At the DFT-PBEsol level, In4HgTe3 [Pmmm, orthorhombic] (remark: doubtful) shows an energy relative to the ordered P2/c structure of 19.48 meV atom⁻¹.